Calculated properties

copper mercury gallium sulfide (CuHg<sub>2</sub>GaS<sub>4</sub>) (I-42m) was studied in N12-SX, where its calculated smallest direct gap equals 1.068 eV.